Calculated properties

Mn2Cr3GaS8 in R-3m / HSE06 / calculated widest band gap in the vicinity of the Fermi level: 1.273 eV / calculated HOMO-LUMO energy gap ΔE_HL: 1.273 eV / maximum site-projected spin moment: 4.284 μB
rhombohedral Mg5Y(10-10) in No. 155, 8.0 Å thick / vdW-DF-C09 / calculated band-gap energy: 0.00 eV
zircon-type lutetium vanadate in No. 141, Ga_V, 1-in-6 replacement / AM05 / net μ_spin per cell: 2 μB / maximum site-projected spin moment: 0.378 μB
tetragonal MgZn2Al2 in No. 139 / HSE06 / DOS near E_F (about ±0.4 eV): 0.264 states/eV per atom
Ga5AlAs5Sb in Pm, neutral F interstitial, 24-atom cell, from the pure elements / PBEsol / formation enthalpy: -2.52 eV
tetragonal bismuth oxytelluride (Bi2O2Te) in No. 139, Se_O, 1-in-10 replacement / HSE06 / calculated widest band gap in the vicinity of the Fermi level: 0.550 eV / calculated HOMO-LUMO energy gap ΔE_HL: 0.550 eV
PbBi3Fe3TiO12 in P1, neutral O vacancy (site 6 of 12), 40-atom cell / r²SCAN (remark: not the ground state) / net μ_spin per cell: 28 μB / maximum site-projected spin moment: 3.825 μB
tetragonal MgMoPd6 in No. 123, V_Mg^{0}, 32-atom cell, μ_i = μ_i(pure element) / HSE06 (remark: doubtful: it includes the strain energy of another functional's geometry) / formation enthalpy: 3.42 eV
trigonal AuCu3Sn2Bi2 in No. 156 / r²SCAN+rVV10 / DOS near E_F (about ±0.4 eV): 0.396 states/eV per atom
tetragonal Nb8Au(110) in No. 139, 6.8 Å thick / PBEsol / surface energy γ: 2.76 J m-2
cubic mercury pyroantimonate (Hg2Sb2O7) in No. 227, V_O^{0} (4-fold site), 44-atom cell, μ_i = μ_i(pure element) / MS-B86bl (remark: doubtful: it includes the strain energy of another functional's geometry) / formation enthalpy: 1.33 eV
Sn4S6SeTe in P3m1, neutral Se-on-Sn antisite (site 4 of 4), 36-atom cell, from the pure elements / LDA (remark: doubtful: it includes the strain energy of another functional's geometry) / formation enthalpy: 2.12 eV
BaCu4P2 in R-3m, (10-11) surface, 3.4 Å film / r²SCAN+SOC / surface energy γ: 1.11 J m-2
tetragonal NiAgAl2(110) in No. 123, 12.3 Å thick / LDA / DOS near E_F (about ±0.2 eV): 0.267 states/eV per atom
Zr4Mo4CN7 in Pm, neutral Zr vacancy (site 2 of 4), 32-atom cell / r²SCAN / DOS near E_F (about ±0.4 eV): 0.330 states/eV per atom
monoclinic In4AlGa5As8Bi2 in No. 5 / PBEsol / ΔE_mix vs. I-4m2 In2Al3As4Bi and I-4m2 In2Ga3As4Bi: 4.003 meV atom⁻¹